DFT results

Crystal, Space group, Case, Method, Result
Hf4TiNbN6, P3m1, -, PET-OMat-S (machine-learned potential), G_Hill 136.8 GPa; Young's modulus E in the Hill approximation 348.9 GPa; elastic constant C11 428.6 GPa; elastic constant C12 157.3 GPa; elastic constant C13 189.3 GPa; elastic constant C33 394.1 GPa
hexagonal Pd6HfGe4, P-6m2, same cell size and shape as Ni6HfGe4, PET-OMat-S (machine-learned potential), G_Hill 75.05 GPa; Young's modulus E in the Hill approximation 211.2 GPa; elastic constant C11 471.3 GPa; elastic constant C12 356.0 GPa; elastic constant C13 336.7 GPa; elastic constant C33 433.0 GPa
monoclinic Bi3Se2S2, C2/m, -, PET-OMat-S (machine-learned potential), G_Hill 6.04 GPa; Young's modulus E in the Hill approximation 17.04 GPa; ν_H 0.411; longitudinal wave velocity of the polycrystalline aggregate 2.483 km s⁻¹; S-wave velocity of the polycrystalline material 0.965 km s⁻¹; θ_D from elastic constants 103.6 K
monoclinic Eu3Sn2Se2Te3, C2/m, -, DFT-PBEsol, G_Hill 26.10 GPa; Young's modulus E in the Hill approximation 65.39 GPa; maximum site-projected spin moment 6.841 Bohr magnetons; ν_H 0.253; longitudinal wave velocity of the polycrystalline aggregate 3.409 km s⁻¹; S-wave velocity of the polycrystalline material 1.961 km s⁻¹